1. ThSe(100) [Fm3̄m] on top of TaGe₂(0001) [P6₂22]: r2SCAN+rVV10 work of separation 2.17 J/m², shortest distance across 2.76 Å, contact potential -1.87 eV
2. BaZrN₂(001) [P4/nmm] on top of Pb₂ZrTiO₆(110) [I4mm] [perovskite (100)]: r2SCAN+rVV10 work of separation 2.99 J/m², shortest distance across 2.03 Å, interface dipole -2.65 eV
3. P42/mnm IrO2(100) on Pnma YScO3(100): r2SCAN+rVV10 (remark: this method failed a lab check: work of separation) work of separation 3.01 J/m²
4. Al(110) [Fm3̄m] on top of AlF₃(101̄4) [R3̄c]: r2SCAN+rVV10 (remark: this method failed a lab check: work of separation) work of separation 0.59 J/m²
5. Fm-3m K2PtCl6(111) on P-3m1 MgAl2C2(0001): r2SCAN+rVV10 work of separation 0.68 J/m², shortest distance across 2.41 Å, interface dipole 1.17 eV
6. F-43m BAs(111)B on P63/mmc ScAl3C3(0001): r2SCAN+rVV10 work of separation 3.02 J/m², shortest distance across 1.49 Å, interface dipole 3.77 eV
7. HfO₂(110) [Fm3̄m] on top of KTaO₃(110) [Pm3̄m]: r2SCAN+rVV10 work of separation 1.94 J/m², shortest distance across 1.91 Å, interface dipole 0.56 eV
8. Os(0001) on Li3PO4(110) (lithiophosphate structure): r2SCAN+rVV10 (remark: this method failed a lab check: a work of adhesion's change between two substrates) work of separation 0.72 J/m², work of adhesion (at most twice the metal's surface energy) 0.72 J/m², contact angle 143 degrees
9. Fm-3m CaSe(100) on P63/mmc WS2(0001): r2SCAN+rVV10 work of separation 0.32 J/m², shortest distance across 3.34 Å, interface dipole -0.09 eV
10. Cu(111) on Ti5Si3(10−10) (Mn5Si3 structure): r2SCAN+rVV10 work of separation 3.42 J/m², work of adhesion (at most twice the metal's surface energy) 3.42 J/m², contact angle 33 degrees, spacing 1.89 Å
11. NbB₂(101̄1) [P6/mmm] on top of ScTe(101̄0) [P6₃/mmc]: r2SCAN+rVV10 work of separation 1.14 J/m², shortest distance across 2.32 Å, contact potential 0.81 eV
12. Sc₂O₂S(0001) [P6₃/mmc] on top of Li₃TaO₄(001) [C2/c]: r2SCAN+rVV10 work of separation 1.13 J/m², shortest distance across 1.98 Å, interface dipole 0.01 eV
13. Ba₂SnO₄(001) [I4/mmm] on top of InGaSb₂(001) [P4̄m2] [zincblende (100)]: r2SCAN+rVV10 work of separation 0.64 J/m², shortest distance across 1.82 Å, interface dipole -2.56 eV
14. W(110)/Ti-terminated Ti₂AlC(0001) stack: r2SCAN+rVV10 work of separation 5.85 J/m², work of adhesion (at most twice the metal's surface energy) 5.85 J/m², contact angle 60 degrees, spacing 2.34 Å
15. Pd(110) [Fm3̄m] on top of SiGe(110) [F4̄3m]: r2SCAN+rVV10 (remark: this method failed a lab check: work of separation) work of separation 4.24 J/m²
16. Ru(0001)/Sb₂O₃(100) stack: r2SCAN+rVV10 (remark: this method failed a lab check: a work of adhesion's change between two substrates) work of separation 0.97 J/m², work of adhesion (at most twice the metal's surface energy) 0.97 J/m², contact angle 134 degrees
17. W(110)/Si₂N₂O(110) stack: r2SCAN+rVV10 (remark: this method failed its lab check) work of separation 2.39 J/m², work of adhesion (at most twice the metal's surface energy) 2.39 J/m², contact angle 113 degrees
18. LiTl(100) [Pm3̄m] on top of HfO₂(101̄) [P2₁/c]: r2SCAN+rVV10 (remark: this method failed a lab check: work of separation) work of separation 1.36 J/m²
19. In(110) [I4/mmm] on top of AlTaO₄(010) [Pbcn]: r2SCAN+rVV10 (remark: this method failed a lab check: work of separation) work of separation 0.56 J/m²
20. ScPt₃(100) [Pm3̄m] on top of Nb₂C(011) [Pnma]: r2SCAN+rVV10 work of separation 3.84 J/m², shortest distance across 2.12 Å, contact potential 1.38 eV
21. In(110) [I4/mmm] on top of Y₂Si₂O₇(110) [C2/m]: r2SCAN+rVV10 (remark: this method failed a lab check: work of separation) work of separation 0.53 J/m²
22. InGaN₂(110) [Pmc2₁] [wurtzite (10-10)] on top of Ca₂GeO₄(100) [Pnma]: r2SCAN+rVV10 work of separation 1.92 J/m², shortest distance across 2.05 Å, interface dipole 2.41 eV
23. NiSi₂(110) [Fm3̄m] on top of WO₃(001) [P4/nmm]: r2SCAN+rVV10 (remark: this method failed a lab check: work of separation) work of separation 1.17 J/m²
24. P-421c Pd4S(110) on Pbcm PbO(100): r2SCAN+rVV10 (remark: this method failed a lab check: work of separation) work of separation 1.24 J/m²